DFT results

Compound, Symmetry, System, Theory, Remark, Local magnetic moment on Nb in the site adjacent to the fault plane [Bohr magnetons], Magnetic moment of Nb far from the fault [Bohr magnetons]
AlRu, Pm3̄m, "Nb occupying the Al site at the (110) glide plane, sheared to the top of the [001] slip barrier,", DFT (r2SCAN), this method probably overstates the magnetism, 0.03, 0.00